CoPtCu₂ in No. 10 was studied in MACE-MPA-0 (machine-learned potential) (remark: without LO-TO splitting), where its top zone-centre optical mode equals 237 cm⁻¹.

A 2D sheet of gallium nitride (GaN) was studied in revPBE+D3(BJ), where its electron affinity (EA) equals 3.0 eV.

Within DFT-PBEsol, HfZr2SiN4 in Pmm2 is found to have an E_f of -1.4 eV per atom.

Within DFT-PBEsol, scandium tantalate (ScTaO₄) in No. 115 (remark: doubtful) is found to have an electron effective mass m* of 0.64 m0.

TiSeTe in No. 186 (with the lattice vectors of MoSeTe) was studied in PW91, where its average DOS within approximately ±0.2 eV of the Fermi level equals 0.854 states/eV per atom.

Within DFT (LDA), SrAl₂HfO₆ in No. 164 (remark: doubtful: it includes the strain energy of another functional's geometry) is found to have an E_f of -3.3 eV per atom.

Within AM05, ordered In₀.₅Al₀.₅N in No. 156 is found to have an average volume per atom of 13 Å³/atom.

Within DFT-PBEsol, FeTeO4 in Cmmm (remark: not the ground state; doubtful) is found to have an average DOS within approximately ±0.4 eV of the Fermi level of 0.402 states/eV per atom and a spin polarization near the Fermi level of -64.05 %.